First-principles data

Q: What does PBEsol give for wurtzite AlN (P63mc) (+1.5% uniaxial strain along [11-20], other dimensions held)?
A: The energy relative to the unstrained cell is 2.671 meV/atom and the uniaxial stress, positive in tension is 5.497 GPa.

Q: What does PET-OMAD-S (machine-learned potential) give for hcp Lu (-1% axial strain in the [0001] direction)?
A: The energy relative to the unstrained cell is 0.761 meV/atom and the uniaxial stress, positive in tension is -0.901 GPa.

Task: estimate the vdW-DF-cx result for A7 Sb ((0001) biaxial strain, ε = -2%).
Answer: energy relative to the unstrained cell 7.238 meV/atom and mean in-plane stress, positive in tension -1.658 GPa

Q: What does PET-MAD-S 1.6+D3(BJ) (machine-learned potential) give for zinc-blende BP (+0.8% axial strain in the [001] direction)?
A: The energy relative to the unstrained cell is 0.725 meV/atom and the uniaxial stress, positive in tension is 2.466 GPa.